compound	symmetry	functional	remark	result
Mg₂S₃SeZn₂	Amm2, No. 38	DFT (PBEsol)	-	highest zone-centre vibration of the computed cell 345.4 cm⁻¹
K₅Li₃O₄	P-43m, No. 215	DFT (PBEsol)	-	highest zone-centre vibration of the computed cell 394.2 cm⁻¹
Ag₄Ga₄SSe₆Te	P1, No. 1	PET-OMat-S (machine-learned potential)	-	highest zone-centre vibration of the computed cell 343.3 cm⁻¹
Cs2Cu2Cd2SeS3	Cm	PET-OMAD-S (machine-learned potential)	-	highest zone-centre vibration of the computed cell 390.4 cm⁻¹
AlBiO₆Pb₂	Fm-3m, No. 225	BLYP+D3(BJ)	-	highest zone-centre vibration of the computed cell 659.2 cm⁻¹
Cd₂Pb₈S₅SeTe₄	Cm, No. 8	SevenNet-0 (machine-learned potential)	-	highest zone-centre vibration of the computed cell 217.6 cm⁻¹; energy of mixing from Pb4CdSe3Te2 and Pb4CdS3Te2 in the R-3m structure -0.806 meV/atom
Ca₂OS₃Zn₂	Pmm2, No. 25	MACE-MPA-0 (machine-learned potential)	-	highest zone-centre vibration of the computed cell 331.4 cm⁻¹
AgBCdHgSe₄	I-4, No. 82	optB88-vdW	-	highest zone-centre vibration of the computed cell 530.2 cm⁻¹
BaCaRh6Ge4	P6/mmm	hybrid DFT (HSE06)	-	highest zone-centre vibration of the computed cell 305.9 cm⁻¹
Al₃Ga₃Mn₂	C222, No. 21	SevenNet-0 (machine-learned potential)	-	highest zone-centre vibration of the computed cell 340.9 cm⁻¹; energy of mixing from MnAl3 and MnGa3 in the I4/mmm structure -2.611 meV/atom
C₄Mg₃N₈Zn	R-3m, No. 166	vdW-DF2	-	highest zone-centre vibration of the computed cell 2049 cm⁻¹; energy of mixing from MgCN2 and ZnCN2 in the R-3m structure -0.553 meV/atom
Bi₃In₄O₈Sb	R-3m, No. 166	DFT (PBEsol)	-	highest zone-centre vibration of the computed cell 515.3 cm⁻¹; energy of mixing from InBiO2 and InSbO2 in the R-3m structure -1.872 meV/atom
K2LiHgF6	Fm-3m	DFT-LDA	-	highest zone-centre vibration of the computed cell 497.7 cm⁻¹; Poisson's ratio (Hill average) 0.333; longitudinal speed of sound in a polycrystal 4.427 km/s; transverse speed of sound in a polycrystal 2.214 km/s; elastic Debye temperature 310.8 K
W2Nb2VCr3C6	Pm	MACE-MPA-0 (machine-learned potential)	-	highest zone-centre vibration of the computed cell 590.1 cm⁻¹
Ba₅N₆SrTa₂	Amm2, No. 38	PET-MAD-S 1.6+D3(BJ) (machine-learned potential)	-	highest zone-centre vibration of the computed cell 726.5 cm⁻¹
Hg₃La₂Pd₄Zn	C222, No. 21	MACE-MPA-0 (machine-learned potential)	-	highest zone-centre vibration of the computed cell 184.6 cm⁻¹; energy of mixing from LaPd2Zn2 and LaPd2Hg2 in the I4/mmm structure 2.543 meV/atom
Fe4Co3NiPt4	Imm2	EAM (force field)	-	highest zone-centre vibration of the computed cell 323.6 cm⁻¹; energy of mixing from FeCoPt and FeNiPt in the P63/mmc structure -0.065 meV/atom
AlLaPb₂	P-3m1, No. 164	DFT (r2SCAN)	-	highest zone-centre vibration of the computed cell 220.9 cm⁻¹
NaNbO3	R3c	DFT (PBEsol)	-	highest zone-centre vibration of the computed cell 903.0 cm⁻¹
Ni₃Ru₂Si₅	Cmmm, No. 65	MACE-MPA-0 (machine-learned potential)	-	highest zone-centre vibration of the computed cell 332.5 cm⁻¹
Ge₂Mo₃Si₄	C2, No. 5	DFT (PBEsol)	-	highest zone-centre vibration of the computed cell 400.6 cm⁻¹; energy of mixing from MoSi2 and MoGe2 in the P6222 structure 23.08 meV/atom
FeMn4CoPt4	Amm2	PET-OMat-S (machine-learned potential)	-	highest zone-centre vibration of the computed cell 268.6 cm⁻¹; energy of mixing from FeCo5Pt4 and FeMn5Pt4 in the Amm2 structure -10.76 meV/atom
BaCa₃O₆Pd₂	C2, No. 5	MACE-MPA-0 (machine-learned potential)	-	highest zone-centre vibration of the computed cell 571.9 cm⁻¹
AgBC₄P₄	P-43m, No. 215	PET-MAD-S 1.6 (machine-learned potential)	-	highest zone-centre vibration of the computed cell 1535 cm⁻¹
Ba3SrRhAu	Pmm2	PET-OMat-S (machine-learned potential)	-	highest zone-centre vibration of the computed cell 117.5 cm⁻¹
B₈La	P6/mmm, No. 191	MACE-MPA-0 (machine-learned potential)	-	highest zone-centre vibration of the computed cell 773.2 cm⁻¹
AgInOS	P2/m, No. 10	SevenNet-l3i5 (machine-learned potential)	-	highest zone-centre vibration of the computed cell 469.9 cm⁻¹
BiNb₂O₈Y	I-4, No. 82	SevenNet-0 (machine-learned potential)	-	highest zone-centre vibration of the computed cell 748.7 cm⁻¹; energy of mixing from BiNbO4 and YNbO4 in the I41/a structure 2.163 meV/atom
GeO₄Pb₂	Fddd, No. 70	PBEsol0	-	highest zone-centre vibration of the computed cell 764.2 cm⁻¹
Pb₂SSeSn₂Te₂	Pmm2, No. 25	PET-OMAD-S (machine-learned potential)	-	highest zone-centre vibration of the computed cell 160.6 cm⁻¹
Al₂As₃In₆N₄P	Cm, No. 8	PET-OMat-S (machine-learned potential)	-	highest zone-centre vibration of the computed cell 572.7 cm⁻¹; energy of mixing from In3AlN2As2 and In3AlN2P2 in the Pm structure 1.073 meV/atom
FeSnPb2O6	R3	rVV10	doubtful	highest zone-centre vibration of the computed cell 592.1 cm⁻¹